Within DFT-LDA, ordered Ba₂Al₀.₅Ga₀.₅Te₄ [Pm, monoclinic] (remark: doubtful: it includes the strain energy of another functional's geometry) is found to have an energy of mixing from Ba2AlTe4 and Ba2GaTe4 in the P21/m structure of -0.010 meV/atom.